Simulation summary

r²SCAN run on orthorhombic Lu₃Co [Pnma, No. 62] finished: heat of formation = -0.10 eV/atom
r²SCAN run on trigonal KCr₆Te₈ [P-3, No. 147] finished: heat of formation = -0.51 eV/atom
r²SCAN run on Hf3N4 [I4/mmm] finished: heat of formation = -1.66 eV/atom
r²SCAN run on Pt2Ga [Pnma] finished: heat of formation = -0.58 eV/atom
r²SCAN run on trigonal Rb₄Hf₄SnO₁₂ [P-3m1, No. 164] finished: heat of formation = -2.93 eV/atom
r²SCAN run on orthorhombic YAgS₂ [Pnma, No. 62] finished: heat of formation = -1.57 eV/atom
r²SCAN run on monoclinic RbCa₃FeTa₃O₁₃ [P2₁, No. 4] finished: heat of formation = -2.96 eV/atom
r²SCAN run on trigonal Ta₂CSe [P-3m1, No. 164] finished: heat of formation = -0.78 eV/atom
r²SCAN run on In3B7N10 [P-6] finished: heat of formation = -0.91 eV/atom
r2SCAN+U run on triclinic AlVO₄ [P-1, No. 2] finished: heat of formation = -2.79 eV/atom
r2SCAN+rVV10 run on triclinic Cs₇Zn₁₂InSe₁₆ [P1, No. 1] finished: heat of formation = -1.00 eV/atom
r²SCAN run on orthorhombic CsPd₂As₂ [Cmcm, No. 63] finished: heat of formation = -0.57 eV/atom